DFT results

Task: estimate the r2SCAN result for Li₃MoO₃F₃ in R3.
Answer: enthalpy of formation -2.71 eV/atom

Task: estimate the r2SCAN result for Sr₂AlNbO₆ in Fm3̄m (under biaxial strain of +1% in the (110) plane) (remark: doubtful: two programs disagree under PBEsol).
Answer: lowest ω_opt(Γ) (< 0 if imaginary) 35.50 cm-1

Q: What does PBEsol give for ordered Ba₀.₅Sr₀.₅Te in R3̄m (remark: without LO-TO splitting)?
A: The maximum zone-center phonon frequency (no LO-TO splitting) is 134 cm-1.

Q: What does r2SCAN give for ferroelectric LiNbO₃?
A: The a-axis length is 5.132 Å, the cell parameter along the c axis is 13.88 Å, the density ρ is 4.651 g/cm³, the avg. NN distance rNN is 1.913 Å, the shortest Li–neighbor distance in the first coordination shell is 2.047 Å and the longest Li bond length in the first coordination shell is 2.235 Å.
As measured, it has a = 5.15, c = 13.863 Å (ferroelectric, single crystal, hexagonal axes) and a density of 4.64 g/cm³ (298 K).